Computed values

Q: What does HSE06 on r2SCAN geometries give for an In atom (neighbours O at 2.09, 2.17, 2.19, 2.20 and 2.20 Å; nearest metal Zn at 2.89 Å; 2.5 Å from the defect) at an O vacancy (charge +2; the missing O was bonded to 2 In and 1 Ga; nearest metals Ga at 2.4 Å, In at 2.5 Å, In at 2.5 Å, Ga at 3.0 Å and Zn at 3.1 Å) in amorphous InGaZnO4 (remark: such values missed their lab check, which had only other elements; a learned potential made the glass)?
A: The ¹¹⁵In quadrupolar coupling constant C_Q is 289 MHz and the η (EFG) is 0.49.